First-principles data

- Cr2 Fe1 Mn1 N1 [P4/mmm, No. 123]: r2SCAN plasma frequency 4.01 eV, rms Fermi velocity 3.86 ×10⁵ m/s, resistivity times mean free path 12.9 ×10⁻¹⁶ Ω m², lowest plasma frequency 3.93 eV, highest plasma frequency 4.16 eV, resistivity times mean free path along best axis 12.5 ×10⁻¹⁶ Ω m²
- La3NiPt2ZnSn2 [Amm2]: r2SCAN elastic constant (C11) 146 GPa, elastic constant (C12) 74.5 GPa, elastic constant (C13) 78.8 GPa, elastic constant (C22) 132 GPa, elastic constant (C23) 55.9 GPa, elastic constant (C33) 125 GPa